Simulation summary

Formula & Space group & System & Functional & Remark & Result \\
\hline
gaseous CoCl2(thf)⁺ & - & cation of: dichloro(tetrahydrofuran)cobalt & ωB97M-V//ωB97X-D3(BJ) & - & ground-state spin multiplicity 5 \\
inverse spinel Zn2SnO4 & P4_122, No. 91 & tungsten-for-tin substitution (W_Sn), Δμi = 0 for all elements, relative to the elemental phases & HSE06 & a hybrid suits this metal reservoir poorly; not checked against measurements & formation energy with Fermi level in mid gap -2.43 eV; most stable charge with Fermi level in mid gap 2 e; formation energy with Fermi level at valence band top (charge +2) -5.74 eV; formation energy with Fermi level at valence band top (charge +1) -3.06 eV \\
In-Ga-O in the amorphous phase (In:Ga at. ratio 1:5) & - & O atom (bonded to 1 In and 2 Ga; 3.04 Å from the defect) at interstitial H (charge -1; as H on metal; nearest metals Ga at 1.6 Å, Ga at 2.1 Å, In at 2.9 Å, Ga at 3.0 Å and Ga at 3.0 Å) & HSE06 on r²SCAN geometries & such values missed their lab check; a learned potential made the glass; usually not the lowest form at this charge & quadrupole coupling C_Q of ¹⁷O 6.18 MHz \\
tetragonal SrTiO3 & I4/mcm & Os on Ti's site, charge -1, spin 1/2, about C4h symmetry, nucleus: O with 2 Ti at 1.93 to 1.99 Å and 2 Sr at 2.68 to 2.69 Å, 4.46 Å from the atom with the most spin, mean of 4 alike & r²SCAN on HSE06 geometries & some of the distortion may be the host's own; in a test radical the isotropic part was over 25% off the all-electron value & isotropic ¹⁷O hyperfine coupling a -0.82 MHz; axial ¹⁷O hyperfine coupling b (A∥ = a + 2b) -0.72 MHz \\
Hf adatom on free-standing 1L 1H-WSe2 with a WSe6 nanopore (one W and all six Se bonded to it absent) & - & - & HSE06+rVV10 on r²SCAN+rVV10 geometries & the same calculation in r2SCAN+rVV10 missed its lab check; includes a lasting relaxation of the sheet; the empty opening is metastable & binding energy (at its deepest site, against the free atom, positive if bound) 8.80 eV; energy relative to an adatom on the pristine sheet (at its deepest site) -7.15 eV \\
Pt2Si & I4/mmm, No. 139 & off-center N on the Si site & r2SCAN & not checked against measurements; only metastable, as the same atoms are lower as a pair & formation energy relative to that of N's most stable site (extreme Pt-rich limit, where a native defect costs no energy) 0.55 eV \\
one F atom on free-standing monolayer h-BN with a four-atom hole (one N and its three neighbours) & - & - & r²SCAN+rVV10 & not checked against measurements; roughly relaxed, and needn't be a minimum or a saddle & energy relative to the free atom (held at the neck of the widest channel) 0.29 eV \\
β-Ga2O3 & C2/m, No. 12 & magnesium–iron defect pair (Mg_Ga–Fe_Ga), charge 0, spin 2, on the Ga site with 6 O at a mean 2.00 Å and the Ga site with 6 O at a mean 2.00 Å, about C1 symmetry, nucleus: Ga with 6 O at 1.92 to 2.11 Å, 3.06 Å from the atom with the most spin & r²SCAN on HSE06 geometries & the isotropic part lacks core polarization; in a test radical the isotropic part was over 25% off the all-electron value & isotropic ⁶⁹Ga hyperfine coupling a 8.28 MHz; axial ⁶⁹Ga hyperfine coupling b (A∥ = a + 2b) 0.88 MHz \\